Computed values

r²SCAN+U shifted to the HSE06 gap predicts that Na2BaCoV2O8 [#147] has a n∞ of 1.98, a high-frequency dielectric constant of 3.94, a refractive index at 589 nm of 2.04, a birefringence Δn at long wavelengths of 0.034, an optical birefringence at 589 nm of 0.033 and an Abbe number of 23. DFT (r2SCAN) gives MgPdPtIn [F-43m] a ⟨V_Bader⟩(Mg) of 5.4 Å3, a ⟨V_Bader⟩(Pd) of 20.3 Å3, a ⟨V_Bader⟩(Pt) of 24.9 Å3 and a ⟨V_Bader⟩(In) of 15.8 Å3. DFT (r2SCAN) gives Ta4NbIn [#12] a Ta 5d electron count per atom (filled states) of 3.9, a mean energy of the filled tantalum 5d states measured from the Fermi level of -2.07 eV, a Nb 4d electron count per atom (filled states) of 4.4, a mean energy of the filled niobium 4d states measured from the Fermi level of -1.92 eV, an In 5s electron count per atom (filled states) of 1.1 and a mean energy of the filled indium 5s states measured from the Fermi level of -6.78 eV. DFT (r2SCAN) gives Y3NiAl3Si2 [P-62m] an ε″ (interband, 3 eV) of 18 and an ε″ (interband, 5 eV) of 8.3. DFT (r2SCAN) predicts that LaPdP [#109] has a La 5d electron count per atom (filled states) of 2.0, a mean energy of the filled lanthanum 5d states measured from the Fermi level of -2.91 eV, a La 4f electron count per atom (filled states) of 0.2, a mean energy of the filled lanthanum 4f states measured from the Fermi level of -2.12 eV, a Pd 4d electron count per atom (filled states) of 9.2 and a mean energy of the filled palladium 4d states measured from the Fermi level of -3.71 eV. DFT (r2SCAN) gives ordered Hf0.5Zr0.5V2 [#22] a log-log slope of magnetic moment versus volume of 3.50 and a bulk modulus (K) of 112 GPa. DFT (r2SCAN) predicts that Au2GeTe [#166] has an ε1 at 633 nm of -21 and an imaginary part of the dielectric function at 633 nm of 18. DFT (r2SCAN) predicts that Mg4Pd3Sn8 [#115] has an ε″ (interband, 3 eV) of 12 and an ε″ (interband, 5 eV) of 4.0. DFT (r2SCAN) gives La2Zn2Sn [#65] a bulk modulus B0 of 61 GPa. DFT (r2SCAN) gives Na2Mn2VSe6 [#12] a m(Mn) of 3.65 Bohr magnetons and a m(V) of 1.95 Bohr magnetons. r²SCAN+rVV10 predicts that Ba6PdSb2 [#189] has a theoretical energy gap including spin-orbit interaction of 0.00 eV. DFT (r2SCAN) gives ZrNiZn2 [#63] a CIELAB lightness of 80, an a* coordinate in CIELAB color space of -1, a CIE 1976 b* coordinate of 0.00 and a C* value in CIELAB color space of 1. DFT (r2SCAN) gives NaAgRuCl6 [P-31c] a heat of formation of -1.01 eV/atom. DFT (r2SCAN) gives YHf4Ru5 [#123] a ⟨V_Bader⟩(Y) of 14.1 Å3, a ⟨V_Bader⟩(Hf) of 12.9 Å3 and a ⟨V_Bader⟩(Ru) of 21.7 Å3. DFT (r2SCAN) gives LaSc2Ru [P4/mmm] a heat of formation of -0.34 eV/atom. r²SCAN + SOC predicts that BiOSe [#139] has a valence-band spin splitting of 0.00 meV, a valence-band spin-splitting coefficient α of 0.00 eV Å, a conduction band spin-splitting energy of 0.00 meV and a conduction-band spin-splitting coefficient α of 0.00 eV Å. r²SCAN+rVV10 gives TiH2Te2 [#12] a H quadrupolar coupling magnitude of 0.222 MHz, a highest pure quadrupole resonance frequency of hydrogen of 0.167 MHz, a main component Vzz of the EFG tensor at Te of -15.1 ×10²¹ V/m² and an asymmetry parameter η of the Te EFG tensor of 0.01. r²SCAN+U predicts that Na2CoH2F8 [#12] has a mean atomic volume of 10.6 Å^3/atom. DFT (r2SCAN) predicts that TiMnCo [#74] has a main component Vzz of the EFG tensor at Ti of 1.79 ×10²¹ V/m², an asymmetry parameter η of the Ti EFG tensor of 0.03, a Ti quadrupolar coupling magnitude of 10.7 MHz, a highest pure quadrupole resonance frequency of titanium of 2.29 MHz, a main component Vzz of the EFG tensor at Mn of -4.93 ×10²¹ V/m² and an asymmetry parameter η of the Mn EFG tensor of 0.20. DFT (r2SCAN) gives Mg6RhSb2 [#189] an orbital-resolved DOS at EF for Rh 4d (eV⁻¹ per Rh atom) of 0.20, an orbital-resolved DOS at EF for Sb 5s (eV⁻¹ per Sb atom) of 0.020 and an orbital-resolved DOS at EF for Sb 5p (eV⁻¹ per Sb atom) of 0.47. r²SCAN+rVV10 gives BaH2I [#69] an in-plane electron effective mass of 0.43 m_0, an electron density-of-states effective mass of 0.95 m_0, a NC (300 K) of 2.3e+19 per cm³, a spacing of the two lowest CBs of 0.90 eV, a hole effective mass mh* of 1.0 m_0 and an in-plane hole effective mass of 3.0 m_0. DFT (r2SCAN) gives ZnIn2Ga [#160] an absorption cross section per particle volume (C_abs/V) for a small sphere immersed in water, 400 to 700 nm of 5.4 μm²/μm³ and an absorption cross section per particle volume (C_abs/V) for a small sphere immersed in water, 700 to 1350 nm of 2.0 μm²/μm³. DFT (r2SCAN) predicts that ordered Pt3In0.75Ga0.25 [#123] has a main component Vzz of the EFG tensor at Ga of -0.78 ×10²¹ V/m², an asymmetry parameter η of the Ga EFG tensor of 0.00, a Ga quadrupolar coupling magnitude of 3.21 MHz and a highest pure quadrupole resonance frequency of gallium of 1.61 MHz. DFT (r2SCAN) gives ScPdZn4 [#216] a free-carrier plasma energy without interband screening of 3.22 eV, a first (lowest) plasmon energy of 12.53 eV, a localized surface plasmon resonance quality factor −ε1/ε2 at 633 nm of 0.38, a solar absorptance αs (opaque) of 43 %, a T_vis of a 10 nm film of 27 % and an average interband ε₂ between 800 and 2500 nm of 24.